Simulation summary

When Zr2TiPd4P4 (Pm) is calculated with DFT (r2SCAN), the elastic constant (C46) is -1.0 GPa. We ran DFT (r2SCAN) on MnCoNiSi (No. 216) and found that its elastic constant (C11) is 269 GPa, its elastic constant (C12) is 156 GPa and its elastic constant (C44) is 138 GPa. When Ru3Ga2Ge (No. 65) is calculated with DFT (r2SCAN), the elastic constant (C11) is 350 GPa, the elastic constant (C12) is 171 GPa, the elastic constant (C13) is 161 GPa, the elastic constant (C22) is 350 GPa, the elastic constant (C23) is 160 GPa and the elastic constant (C33) is 365 GPa. We ran DFT (r2SCAN) on La2Ni3Si2 (No. 14) and found that its elastic constant (C44) is 30.0 GPa, its elastic constant (C55) is 25.1 GPa, its elastic constant (C66) is 30.5 GPa, its elastic constant (C15) is -8.5 GPa, its elastic constant (C25) is 6.6 GPa and its elastic constant (C35) is 2.2 GPa. We ran DFT (r2SCAN) on Sc2AgIn3 (No. 25) and found that its elastic constant (C11) is 118 GPa, its elastic constant (C12) is 43.0 GPa, its elastic constant (C13) is 40.9 GPa, its elastic constant (C22) is 134 GPa, its elastic constant (C23) is 65.8 GPa and its elastic constant (C33) is 138 GPa. We ran DFT (r2SCAN) on Ca2LaSi4 (No. 71) and found that its elastic constant (C11) is 153 GPa, its elastic constant (C12) is 42.3 GPa, its elastic constant (C13) is 30.8 GPa, its elastic constant (C22) is 121 GPa, its elastic constant (C23) is 32.6 GPa and its elastic constant (C33) is 136 GPa. We ran DFT (r2SCAN) on ScVCo2Sb2 (No. 31) and found that its elastic constant (C44) is 72.5 GPa, its elastic constant (C55) is 67.3 GPa and its elastic constant (C66) is 89.2 GPa. We ran r²SCAN+rVV10 on Ba3In2Se6 (No. 15) and found that its elastic constant (C46) is -2.9 GPa. We ran DFT (r2SCAN) on Ru3CuGa4 (No. 47) and found that its elastic constant (C44) is 83.6 GPa, its elastic constant (C55) is 78.4 GPa and its elastic constant (C66) is 118 GPa. We ran DFT (r2SCAN) on Y2FeCoGe2C (No. 8) and found that its elastic constant (C46) is 6.5 GPa. We ran DFT (r2SCAN) on MnRhIr3 (No. 8) and found that its elastic constant (C46) is 4.5 GPa. We ran r²SCAN+rVV10 on nickel phosphorus triselenide (No. 148) and found that its elastic constant (C11) is 133 GPa, its elastic constant (C12) is 34.3 GPa, its elastic constant (C13) is 9.0 GPa, its elastic constant (C33) is 31.8 GPa, its elastic constant (C44) is 7.9 GPa and its elastic constant (C14) is 0.0 GPa.